Calculated properties

r2SCAN+rVV10 gives C11H19ClNNbOSi (space group P-1) an EFG tensor eigenvalue Vzz for N of -2.11 ×10²¹ V/m², an asymmetry parameter η of the N EFG tensor of 0.70, a magnitude of the N quadrupole coupling constant of 1.04 MHz, a highest NQR transition frequency for N of 0.964 MHz, an EFG tensor eigenvalue Vzz for Nb of 13.1 ×10²¹ V/m² and an asymmetry parameter η of the Nb EFG tensor of 0.83.
r²SCAN gives LaPdPtAl (space group R3m) (remark: metallic, and in good metals electrons carry most of the heat) a B/G ratio of 3.13, a speed of sound (longitudinal) of 3.92 km/s, a transverse speed of sound of 1.85 km/s, a mean sound speed of 2.09 km/s, a Debye temperature θD of 225 K and an amorphous limit of the lattice thermal conductivity of 0.56 W/m·K.
r2SCAN+U gives TiVO4 (space group No. 12) a magnitude of the V quadrupole coupling constant of 8.83 MHz and a highest NQR transition frequency for V of 1.89 MHz.
r2SCAN+rVV10 gives Fr2Mg2Te3 (space group C2/m) a hole effective mass along the b axis of 0.54 mₑ, a m*h (19° off [101]) of 6.9 mₑ and a m*h (11° off [10−1]) of 12 mₑ.
r2SCAN+rVV10 predicts that La4Bi2SbN2 (space group C2/m) has an interband contribution to ε2 at 3 eV of 11 and an interband contribution to ε2 at 5 eV of 8.1.
r²SCAN gives SrAg6P2 (space group No. 123) a shear modulus of elasticity of 29.8 GPa, a modulus of elasticity in tension of 79.8 GPa, a Poisson's coefficient ν of 0.34, a volumetric mass density of 7.84 g cm⁻³, a bulk modulus −V(∂P/∂V) of 83.5 GPa and a universal elastic anisotropy index of 0.18.
r²SCAN gives K2CaRhO4 (space group No. 10) a mean Bader charge on potassium atoms of 0.81 e, a mean Bader charge on calcium atoms of 1.53 e, a mean Bader charge on rhodium atoms of 1.49 e and a mean Bader charge on oxygen atoms of -1.16 e.
r2SCAN+rVV10 shifted to the HSE06 gap gives GaSn4Sb5 (space group No. 160) a refractive index in the long-wavelength limit of 3.68, an optical permittivity ε_opt of 13.5, a RI at 589 nm of 4.13, a long-wavelength Δn of 0.095, a Δn(589 nm) of 0.505 and an optical absorption edge at 1 μm⁻¹ (direct transitions only) of 1.12 eV.
r²SCAN gives LaCoAl4 (space group No. 51) an interband contribution to ε2 at 3 eV of 19 and an interband contribution to ε2 at 5 eV of 8.3.
r2SCAN+rVV10 gives Y2SiCl2 (space group No. 166) a valence-band hole effective mass within the ab plane of 0.67 mₑ and a hole mass parallel to the c-axis of 21 mₑ.
r²SCAN gives Rb4TlAc3O8 (space group No. 166) an EFG tensor eigenvalue Vzz for Tl of 7.46 ×10²¹ V/m², an asymmetry parameter η of the Tl EFG tensor of 0.03, an EFG tensor eigenvalue Vzz for Ac of 45.2 ×10²¹ V/m² and an asymmetry parameter η of the Ac EFG tensor of 0.19.
r²SCAN predicts that Sc6CoIn2 (space group No. 189) has a Sc 3d PDOS at EF (states/eV/Sc atom) of 0.63, a Co 3d PDOS at EF (states/eV/Co atom) of 0.16, an In 5s PDOS at EF (states/eV/In atom) of 0.016 and an In 5p PDOS at EF (states/eV/In atom) of 0.22.